At the PBEsol+D3(BJ) level, the (10-10) surface of 4H-SiC (P63mc) (10.7 Å film, hydrogen-capped) shows an IP of 4.9 eV.
According to PBE+D3(BJ), a (10-10) film of BaCl2 (around 14 angstroms thick, outermost chlorine swapped out for bromine) has an IP of 6.9 eV.
According to LDA, a sheet of Sb2STe2 (R3m) (1 layer) (remark: doubtful) has an IP of 6.0 eV.
At the PBE level, a (100) slab of Mg5ZnO6 (C2/m) (6.4 Å slab) shows an IP of 5.1 eV.